First-principles data

According to rev-vdW-DF2, SiH3N(CH3)2/TaSi2(10-12) (Si-terminated, Si precoverage 11.8 nm⁻²) (in-plane cell area 1.53 nm²) has a total net Bader charge summed over the adsorbate atoms of -0.01 e, an adsorption-induced work function change of -1.26 eV and a highest-frequency harmonic mode of the adsorbate of 3021 cm^-1.